Task: estimate the G0W0@r²SCAN (with r²SCAN's spin-orbit coupling added) result for CsRb2VSe3S (Cmc21).
Answer: calculated minimum direct band gap (G0W0+SOC) 2.92 eV and smallest vertical gap minus band gap by single-shot GW including spin-orbit effects 0.00 eV